Simulation summary

PBEsol gives LaAl₆ (space group P4/nbm) a lattice constant a of 5.959 Å, a lattice constant c of 7.972 Å, a density of 3.529 g/cm³ and a mean distance to the nearest neighbour of 2.677 Å. Experimentally, unstrained CuInO2 (delafossite, R-3m) has a = 3.292, c = 17.388 Å. PBEsol gives 3R-CuInO₂ (-1% (10-10) biaxial strain) a lattice constant a of 3.328 Å, a lattice constant c of 17.13 Å, a density of 6.442 g/cm³, a mean distance to the nearest neighbour of 1.902 Å, a shortest distance from O to its first shell of neighbours of 1.812 Å and a longest distance from O to its first shell of neighbours of 1.812 Å. PBEsol gives Cd₅HgS₆ (space group Cm) (+0.5% (001) biaxial strain) a lattice constant a of 21.56 Å, a lattice constant b of 4.155 Å, a lattice constant c of 7.126 Å, a density of 5.274 g/cm³, a mean distance to the nearest neighbour of 2.531 Å and a shortest distance from Cd to its first shell of neighbours of 2.529 Å. In experiments on ZnS (F-43m), a = 5.409 Å (sphalerite, 298 K) and the density is 4 g/cm³ (sphalerite, natural, 1.18 wt% Fe). PBEsol gives cubic ZnS a lattice constant a of 5.351 Å, a density of 4.224 g/cm³ and a mean distance to the nearest neighbour of 2.317 Å. PBEsol predicts that W₄Mo₃ (space group I4mm) has a lattice constant a of 2.642 Å, a lattice constant c of 31.91 Å, a density of 15.26 g/cm³ and a mean distance to the nearest neighbour of 2.642 Å. r2SCAN predicts that Ti2Nb3Mo3 (space group Pmm2) (+1.2% biaxial strain in the (010) plane) has a lattice constant a of 4.494 Å, a lattice constant b of 4.579 Å, a lattice constant c of 6.527 Å, a density of 8.188 g/cm³, a mean distance to the nearest neighbour of 2.762 Å and a shortest distance from Nb to its first shell of neighbours of 2.736 Å. PBE+U predicts that RbCrS₂O₆ (space group P6₃mc) has a lattice constant a of 5.269 Å and a lattice constant c of 13.44 Å. In experiments on Ca2GeO4 (α), the density is 3.62 g/cm³. PBEsol predicts that Ca₂GeO₄ (space group P2₁/c) has a lattice constant a of 5.835 Å, a lattice constant b of 8.271 Å, a lattice constant c of 9.213 Å, a density of 3.640 g/cm³, a mean distance to the nearest neighbour of 1.915 Å and a β of the conventional cell of 117.2 °.